Simulation summary

Calculations on an ordered In0.2Ga0.4Al0.4P(010) slab in Cm (7.8 Å film) with HSE06 yield a computed Eg of 2.05 eV.

With HISS+SOC, we obtain for a BaZnO2(100) slab in Pnma (9.0 Å film) a computed Eg of 2.81 eV.

Calculations on an ordered Mg0.5Hg0.5Te(100) slab in Pmn2_1 (9.2 Å film) with PBEsol yield a computed Eg of 1.43 eV.

With HSE06, we obtain for the (010) surface of PdAuAg4 in C2/m (6.1 Å film) a computed Eg of 0.00 eV.